Computed values

- rhombohedral Ba2PdSi (0001) (R3m, No. 160): r2SCAN meta-GGA surface energy σ 0.22 J/m²
- cubic Ni5Zn8 (310) (I-43m, No. 217), without spin polarization: r2SCAN meta-GGA surface energy σ 1.66 J/m²
- hexagonal HfRu3Be2Al6 (11-21) (P6/mmm, No. 191): r2SCAN meta-GGA surface energy σ 1.94 J/m²
- VGa2Al (I-4m2), (110) surface: r2SCAN+rVV10 surface energy σ 1.81 J/m²